r2SCAN+rVV10 gives GeO$_{32}$Ti$_{12}$W$_2$ (Fmmm) a volume per atom of 10.6 Å3/atom.
r2SCAN gives BeCuLiS$_4$Sn (I-4) a heat of formation of -0.86 eV atom⁻¹.
RPA, on RPBE's structures predicts that the (111) surface of L12 TiPt3 (Pm-3m) (sites: 2) has a RPA adsorption energy of CO of -1.11 eV.
r2SCAN predicts that Co$_2$RuTa (P4/mmm) has a heat of formation of -0.15 eV atom⁻¹.
r2SCAN gives a (110) slab of B$_2$BeO$_4$ (I-4) a surface formation energy of 1.39 J m-2.
RPBE predicts that the (001) surface of Pd5PbBi (I4/mmm) has an E$_{ads}$(O) from RPBE of 1.85 eV, an OH adsorption energy (RPBE) of 0.69 eV and a RPBE-calculated ΔE$_{ads}$(O) − ΔE$_{ads}$(OH) of 1.16 eV.
r2SCAN gives a (001) slab of S$_2$Se$_{14}$TlV$_8$ (Pm) a surface formation energy of 0.04 J m-2.
r2SCAN predicts that Mg$_2$O$_8$Pt$_3$ (R-3m) has a theoretical bandgap energy of 2.16 eV.
r2SCAN gives Cu$_{12}$OTi$_2$ (P-3) a bulk modulus of 165 GPa.
r2SCAN gives PdPt2As (Cmcm) a ρ$_{calc}$ of 14.39 g cm⁻³, an energy above the convex hull of competing phases of 62 meV/atom, a cohesive energy of 4.80 eV atom⁻¹ and a total density of states (TDOS) at E$_F$ of 0.41 per eV per atom.
DD-r2SCANH with spin-orbit coupling predicts that ordered Mg$_2$Ta$_{0.5}$Nb$_{0.5}$N$_3$ (C2) has a bandgap difference (lowest direct − fundamental, DD-r2SCANH) of 0.42 eV.
r2SCAN predicts that PtV$_5$Zn$_2$ (P-4m2) (remark: the magnetic order is undecided) has a maximum magnetic moment on an individual atom of 0.49 μB, a μ_0M_s of 0.04 T, an unsigned degree of spin polarisation at E$_F$ of 27 % and a lowest energy among non-FM spin configurations, referenced to FM of -1 meV per magnetic atom.